- reaction Ir(EtCp)* + O* → Ir* + cyclo[C(CH2CH3)(O)CHCHCHCH]* on Ir(100): optB88-vdW//rev-vdW-DF2 (remark: the same calculation in rev-vdW-DF2 missed its lab check; only an estimate, as no saddle converged) Ea relative to separately adsorbed reactants 2.71 eV
- CHCHCHCHCCH* + O* -> CHCCHCHCCH* + OH* on W (110): optB88-vdW//rev-vdW-DF2 (remark: the same calculation in rev-vdW-DF2 missed its lab check) Ea relative to separately adsorbed reactants 1.73 eV